the gas-phase dissociative ionization e⁻ + 4-ClC6H4NH2 → C6H4Cl (SMILES Clc1cc[c]cc1) + NH2⁺ + 2 e⁻ (parent molecule: 4-chloroaniline) was studied in CCSD(T)//ωB97X-D3(BJ), where its thermochemical threshold energy at 0 K equals 15.55 eV.
An ordered monolayer of the carboxylic acid C11H5F17O2 (R-COOH → RCOO* + H*, R = 1H,1H,2H,2H-perfluorodecyl, H* on a surface anion) on pristine m-HfO2(-111) (coverage 3.44 molecules nm⁻², 3 per surface cell) was studied in rev-vdW-DF2 (remark: this kind of calculation missed its lab check; such changes were mostly too negative), where its change in work function on coating (the step in the vacuum level, with no band bending) equals -0.48 eV.
The etch step (*O)3SiF + HCOOH(g) → (*O)2SiF(OCHO) + *OH (HCOOH breaking the Si-O back bond) on α-cristobalite SiO2(101) surface with 4.9 single silanols/nm² (1.63 nm² surface cell) was studied in HSE06-D3(BJ)//r2SCAN+rVV10 with a CCSD(T) cluster correction (remark: r2SCAN+rVV10 missed its lab check on barriers), where its activation barrier (from the adsorbed state) equals 1.47 eV, its transition-state energy (relative to the separated reactants) equals 0.79 eV and its reverse barrier equals 0.12 eV.
An O atom (bonded to 1 Ga and 2 Zn at 1.82 to 1.93 Å) in low-density amorphous structure of InGaZnO4 at 5.53 grams per cubic centimetre (no defects, quench #6) was studied in HSE06 on r2SCAN geometries (remark: such values missed their lab check; a learned potential made the glass), where its quadrupole coupling C_Q of ¹⁷O equals 4.77 MHz.
the Co + Ba system (two neutral atoms in free space) (head-on impact, CM-frame energies, lowest electronic state obtained) was studied in scalar-relativistic CCSD(T) (remark: not checked against measurements; less sure, as one determinant describes the pair poorly), where its distance of closest approach (at 1 eV) equals 1.915 Å.
the reaction H2* + I* → HI* + H* on Al-terminated γ-TiAl(110) was studied in harmonic transition-state theory on rev-vdW-DF2 (remark: this method missed its lab check on barriers; probably too high; only an estimate, as no saddle converged), where its log10 of the forward rate constant in s⁻¹ (200 °C, per site at unit coverages) equals -5.1, its log10 of the forward rate constant in s⁻¹ (300 °C, per site at unit coverages) equals -2.3, its log10 of the forward rate constant in s⁻¹ (400 °C, per site at unit coverages) equals -0.3 and its log10 of the backward rate constant in s⁻¹ (300 °C, per site at unit coverages) equals 5.7.
An O atom (neighbours In at 2.08 Å (which has 5 O), In at 2.14 Å (6 O), In at 2.18 Å (6 O)) in amorphous In-Ga oxide (In:Ga = 1:1) (defect-free, quenched sample 1) was studied in HSE06 ΔSCF on r2SCAN geometries (remark: not checked against measurements; a learned potential made the glass), where its core-level O 1s binding-energy shift (relative to its element's mean in the defect-free film) equals -0.89 eV.
gaseous CF3C≡CH (name: 3,3,3-trifluoropropyne) was studied in PBE0-D3(BJ)//ωB97X-D3(BJ) (remark: not checked against measurements; the ion is at best metastable), where its anion vertical detachment energy equals 1.48 eV.